Simulation summary

[PET-MAD-S 1.6+D3(BJ) (machine-learned potential)] rhombohedral F₆RaSn (R3̄, #148): lowest ω_opt(Γ) (< 0 if imaginary) = 82.40 1/cm
[MACE-MPA-0 (machine-learned potential)] orthorhombic AgAuCd₄Zr₂ (Amm2, #38): lowest ω_opt(Γ) (< 0 if imaginary) = 18.14 1/cm